Computed values

With r²SCAN, we obtain for a Sr-for-La substitution in L12 lanthanum tristannide (1 of 8 replaced) a ΔE_sub of 0.85 eV. Calculations on a Sb-for-Si substitution (site 2 of 2) in α-trisilicon tetranitride (1 of 12 replaced) with GGA-PBEsol yield a ΔE_sub of 6.60 eV. Calculations on a Ge-for-Si substitution in nickel monosilicide (space group No. 59) (1 of 16 replaced) with GGA-PBEsol yield a ΔE_sub of 0.68 eV. With PET-OMat-S (machine-learned potential), we obtain for a Ga-for-Si substitution in La2FeCoSi2 (space group No. 115) (1 of 8 replaced) a ΔE_sub of 0.88 eV. With GGA-PBEsol, we obtain for a B-for-N substitution (next to 3 Hf and 3 Zr) in HfZrTiN3 (space group No. 156) (1 of 12 replaced) (remark: doubtful: it includes the strain energy of another functional's geometry) a ΔE_sub of 2.95 eV. Calculations on an In-for-Sn substitution (site 2 of 2) in HfSn3O8 (space group No. 10) (1 of 6 replaced) with DFT-LDA (remark: doubtful: it includes the strain energy of another functional's geometry) yield a ΔE_sub of 2.03 eV. Calculations on a Bi-for-Ta substitution in Ta3CN2 (space group No. 155) (1 of 12 replaced) with PET-MAD-S 1.6 (machine-learned potential) yield a ΔE_sub of 6.50 eV. With DFT-LDA, we obtain for a Ge-for-Sb substitution (7-fold site) in trimolybdenum heptaantimonide (space group No. 229) (1 of 28 replaced) (remark: doubtful: it includes the strain energy of another functional's geometry) a ΔE_sub of 0.56 eV. Calculations on a P-for-O substitution in SrCaO2 (space group No. 166) (1 of 14 replaced) with DFT-LDA yield a ΔE_sub of 7.34 eV. With rVV10, we obtain for a Ge-for-Al substitution (site 2 of 4) in Al4Se3S (space group No. 156) (1 of 16 replaced) a ΔE_sub of 1.77 eV. Calculations on P substituting for S in Hf2SSe3 (space group P-3m1) (1 in 6) with SevenNet-l3i5+D3(BJ) (machine-learned potential) yield a ΔE_sub of 2.17 eV. Calculations on Cd substituting for Ga in InGaZnO4 (space group R3m) (1 in 4) with PET-OMat-S (machine-learned potential) yield a ΔE_sub of 3.54 eV.